First-principles data

RPBE predicts that an isolated Zn adatom on Mo(110) with a 0.5 ML (2×1) overlayer of O occupying threefold hollow sites (before reaction with the surface) (remark: the same calculation in r2SCAN+rVV10 missed its lab check) has a single-atom adsorption strength relative to the gas-phase atom (higher = more strongly bound) of 0.35 eV.
PBEsol gives one tin atom adsorbed on a 1T-phase HfS₂ monolayer (before reaction with the surface) (remark: the same calculation in r2SCAN+rVV10 missed its lab check; the program warned about an electronic state) a single-atom adsorption strength relative to the gas-phase atom (higher = more strongly bound) of 2.68 eV.
PBEsol predicts that one indium atom adsorbed on a 1T-phase PtSe₂ monolayer (before reaction with the surface) (remark: the same calculation in r2SCAN+rVV10 missed its lab check) has a single-atom adsorption strength relative to the gas-phase atom (higher = more strongly bound) of 1.89 eV.
PBEsol gives a single Mg adatom on 4H-SiC(0001), with one H on each top Si atom (before reaction with the surface) (remark: the same calculation in r2SCAN+rVV10 missed its lab check) a single-atom adsorption strength relative to the gas-phase atom (higher = more strongly bound) of 0.06 eV.
PBEsol gives a single Nb adatom on Si(111), with one CH3 on each top Si atom (unreacted with the surface) (remark: the same calculation in r2SCAN+rVV10 missed its lab check; an atom lies within the surface; the program warned about an electronic state) a single-atom adsorption strength relative to the gas-phase atom (higher = more strongly bound) of 4.24 eV.
r2SCAN+rVV10 predicts that a single Zn adatom on Cu(100) (unreacted with the surface) (remark: this method missed its lab check) has a single-atom adsorption strength relative to the gas-phase atom (higher = more strongly bound) of 1.72 eV.
r2SCAN+rVV10 gives one adsorbed In atom on the bare (100) surface of TaC (before reaction with the surface) (remark: this method missed its lab check) a single-atom adsorption strength relative to the gas-phase atom (higher = more strongly bound) of 2.47 eV.
RPBE gives a single Sb adatom on bare C54-TiSi2(001) (including any reaction with the surface) (remark: the same calculation in r2SCAN+rVV10 missed its lab check; it reacts with the surface, and a lower structure may well be missing; the thin slab distorts; the surface is metastable, as it has a lower form) a single-atom adsorption strength relative to the gas-phase atom (higher = more strongly bound) of 3.41 eV.
PBEsol gives a single Ta adatom on monolayer MoSe2 (unreacted with the surface) (remark: the same calculation in r2SCAN+rVV10 missed its lab check; rests on an intact structure that is metastable against reacting with the surface) a single-atom adsorption strength relative to the gas-phase atom (higher = more strongly bound) of 2.84 eV.
r2SCAN+rVV10 gives a single tin atom on the (111) face of platinum (before reaction with the surface) (remark: this method missed its lab check; the program warned about an electronic state) a single-atom adsorption strength relative to the gas-phase atom (higher = more strongly bound) of 5.44 eV.
PBEsol gives a single Re adatom on the hydroxylated (0001) surface of α-Al₂O₃, 15.3 bridging OH groups per square nanometre (before reaction with the surface) (remark: the same calculation in r2SCAN+rVV10 missed its lab check) a single-atom adsorption strength relative to the gas-phase atom (higher = more strongly bound) of 0.67 eV.
r2SCAN+rVV10 gives an isolated Sb adatom on W(110) with a 0.5 ML (2×1) overlayer of O occupying threefold hollow sites (before reaction with the surface) (remark: this method missed its lab check) a single-atom adsorption strength relative to the gas-phase atom (higher = more strongly bound) of 3.43 eV.